{"formula": "ordered Ta0.0625Nb0.9375", "sg": "Cmmm", "case": "neutral O interstitial, Nb-rich limit, 32-atom supercell", "xc": "TM", "remark": "doubtful: it includes the strain energy of another functional's geometry", "formation energy E_f [eV]": -4.11}
{"formula": "HfSc6MgO12", "sg": "C2", "case": "neutral Hf antisite on the Sc site (site 2 of 4), 40-atom supercell, referenced to the pure elements", "xc": "HSE06", "remark": "doubtful: two programs disagree under PBEsol", "formation energy E_f [eV]": 1.67}
{"formula": "Pt2VSe4Te2", "sg": "C2/m", "case": "neutral Cu interstitial, 27-atom supercell, referenced to the pure elements", "xc": "r2SCAN+D3(BJ)-ATM", "remark": "doubtful: it includes the strain energy of another functional's geometry", "formation energy E_f [eV]": 0.28}
{"formula": "V2MgO2F8", "case": "neutral vacant vanadium site in a sheet, 26-atom supercell, referenced to the pure elements", "xc": "r2SCAN", "formation energy E_f [eV]": 16.79}
{"formula": "BiAgBa", "sg": "P-6m2", "case": "neutral Kr interstitial, 24-atom supercell, referenced to the pure elements", "xc": "r2SCAN", "formation energy E_f [eV]": 2.39}
{"formula": "Al5In2As7", "sg": "Cm", "case": "neutral As antisite on the In site (site 2 of 2), 42-atom supercell, referenced to the pure elements", "xc": "LDA", "remark": "doubtful: it includes the strain energy of another functional's geometry", "formation energy E_f [eV]": 1.62}
{"formula": "Hg2CdS3", "sg": "I-4m2", "case": "neutral Hg antisite on the S site (next to 4 Hg), 30-atom supercell, referenced to the pure elements", "xc": "r2SCAN", "formation energy E_f [eV]": 2.53}
{"formula": "In5CoY", "sg": "P4/mmm", "case": "neutral vacant Co site, 28-atom supercell, referenced to the pure elements", "xc": "PET-OMat-S (machine-learned potential)", "formation energy E_f [eV]": 0.48}
{"formula": "Ti8C3N2", "sg": "C2/m", "case": "neutral C antisite on the N site, 26-atom supercell, referenced to the pure elements", "xc": "r2SCAN+rVV10", "formation energy E_f [eV]": 2.07}
{"formula": "ordered Rb0.5Na0.5MgP", "sg": "P4mm", "case": "neutral vacant P site (site 1 of 2), 24-atom supercell, referenced to the pure elements", "xc": "MACE-MPA-0 (machine-learned potential)", "formation energy E_f [eV]": 2.64}
{"formula": "Zr2TiSn2Se10", "sg": "P3m1", "case": "neutral Sn-on-Zr antisite (site 1 of 2), 45-atom cell, from the pure elements", "xc": "r2SCAN+rVV10+SOC", "remark": "doubtful: it includes the strain energy of another functional's geometry", "formation energy E_f [eV]": 3.97}
{"formula": "Ag4LaMg8", "sg": "I4/mmm", "case": "neutral vacant La site, 52-atom supercell, referenced to the pure elements", "xc": "r2SCAN", "formation energy E_f [eV]": 2.41}
{"formula": "PtSSe", "sg": "P3m1", "case": "neutral Pt-on-Se antisite (site 2 of 3), 36-atom cell, from the pure elements", "xc": "SevenNet-0 (machine-learned potential)", "remark": "doubtful: it includes the strain energy of another functional's geometry", "formation energy E_f [eV]": 1.12}
{"formula": "ordered Ta0.5Nb1.5CN", "sg": "P-6m2", "case": "neutral vacant Nb site (next to 3 C and 3 N), 32-atom supercell, referenced to the pure elements", "xc": "HSE06", "remark": "doubtful: it includes the strain energy of another functional's geometry", "formation energy E_f [eV]": 3.92}
{"formula": "Cu2GeTe3", "sg": "P1", "case": "neutral vacant Ge site (site 1 of 4), 24-atom supercell, referenced to the pure elements", "xc": "LDA", "formation energy E_f [eV]": 0.69}
{"formula": "ordered BiSbS1.5Te1.5", "case": "neutral vacant Bi site in a sheet, 20-atom supercell, referenced to the pure elements", "xc": "r2SCAN", "remark": "doubtful", "formation energy E_f [eV]": 2.19}